Ag2Co3TaO8 (space group C2/m) by PBE+U → net spin moment 0.00 Bohr magnetons per atom
IrCo (space group R-3m), +2.4% uniaxial strain along [0001] by GGA-PBEsol → net spin moment 0.00 Bohr magnetons per atom
Al3Au6Eu2 (space group R-3c) by PBE+U → net spin moment 0.00 Bohr magnetons per atom
Ni3W2B5 (space group Imm2) by GGA-PBE → net spin moment 0.00 Bohr magnetons per atom
CrBa4NaO6 (space group Cmcm) by r2SCAN meta-GGA → net spin moment 0.25 Bohr magnetons per atom
L10 GaMn (space group P4/mmm), pressure: 9 GPa by DFT-LDA → net spin moment 1.18 Bohr magnetons per atom
Pt16La5Gd2 (space group I-42m) by PBE+U → net spin moment 0.62 Bohr magnetons per atom
iron(III) niobate (space group Cmmm), alternating spin-up and spin-down (010) planes by LAK → net spin moment 0.00 Bohr magnetons per atom